First-principles data

We ran AM05 on Ti6Ni7Al16 in Fm-3m and found that its density of electronic states g(E) within roughly 0.4 eV on either side of the Fermi level is 0.441 states/eV per atom.
When V_N× (site 1 of 3) in Hf₆CN₅ in R3̄ (48-atom supercell) is calculated with DFT-r2SCAN, the density of electronic states g(E) within roughly 0.4 eV on either side of the Fermi level is 0.217 states/eV per atom.